* bare InAs(110) surface, neutral C atom on As's site, 1.57 nm² surface cell: r2SCAN+rVV10 average C–host bond length in the topmost atomic layer 2.18 Å, average bond length between C in the second atomic layer and its host neighbors 2.22 Å, ⟨d(C–host)⟩ for C in atomic layer 3 2.23 Å, average carbon–host bond distance in the fourth atomic layer 2.23 Å, mean distance from carbon in the sixth atomic layer to its bonded host neighbours 2.23 Å